DFT results

We ran r2SCAN+rVV10 on K3Nb3O6(BO3)2 (P-62m, no. 189) and found that its density is 3.87 g/cm^3, its energy relative to competing phases is 5 meV atom⁻¹ and its E_coh per atom is 6.28 eV per atom.
We ran r²SCAN on Tm2Ir3Al (P63/mmc) and found that its density is 15.10 g/cm^3, its energy relative to competing phases is -34 meV atom⁻¹ and its N(EF) is 0.40 per eV per atom.
When Tl2SrCl4 (Amm2) is calculated with r2SCAN+rVV10, the density is 5.11 g/cm^3 and the E_coh per atom is 3.57 eV per atom.
We ran GGA-PBEsol on SrPtB (P-6m2) and found that its density is 8.72 g/cm^3 and its N(EF) is 0.61 per eV per atom.